Computed values

crystal & case & functional & remark & result \\
\hline
vacuum-separated HfO$_2$ (100) slab containing 6 cation layers and constructed from the monoclinic structure (space group P21/c) & 2×1 surface cell, no adsorbates & r2SCAN+rVV10 & not checked against measurements; the k-mesh can miss a band edge & electron affinity (from the bulk band edge, mean of both faces) 3.38 eV \\
Pbcn ZrO$_2$ (001) slab in vacuum (5 cation layers) & indices defined for lattice constants 5.0, 5.6, 5.2 Å, nothing adsorbed & HSE06 on r2SCAN+rVV10 geometries & not checked against measurements; the Pbcn crystal isn't quite a minimum; the k-mesh can miss a band edge & electron affinity (from the bulk band edge, face with the higher vacuum level) 2.72 eV; electron affinity (from the bulk band edge, face with the lower vacuum level) 1.49 eV \\
vacuum-separated Hf$_{0.5}$Zr$_{0.5}$O$_2$ (111) slab containing 5 cation layers and constructed from the monoclinic structure (space group P21/c) & alternating Hf/Zr planes, under -1.5% in-plane biaxial strain, no adsorbates & one-shot HSE06 on r2SCAN+rVV10 orbitals and geometries & not checked against measurements; the k-mesh can miss a band edge & electron affinity (from the bulk band edge, face with the higher vacuum level) 2.59 eV; electron affinity (from the bulk band edge, face with the lower vacuum level) 2.55 eV \\